Within r2SCAN+rVV10//rev-vdW-DF2, the reaction Ru(CH3NC(CH2)NCH3)(Me-amd)(CO)2* → Ru(Me-amd)(CO)2* + CH3NC(CH2)NCH3* on Ru(10-11) (Me-amd: N,N'-dimethylacetamidinate) (remark: the same calculation in rev-vdW-DF2 missed its lab check) is found to have an activation barrier from the adsorbed reactant of 0.79 eV.